First-principles data

According to r²SCAN+rVV10//rev-vdW-DF2, NH<sub>3</sub>(ads) → NH<sub>2</sub>(ads) + H(ads) on MeCp-covered Ru(0001) (1.9 MeCp/nm²) (surface cell area 1.59 nm²) (remark: the same calculation in rev-vdW-DF2 missed its lab check on clean surfaces' barriers; any barrier to entering the layer is left out) has an energy of the transition state relative to the gas-phase reactant of 0.16 eV.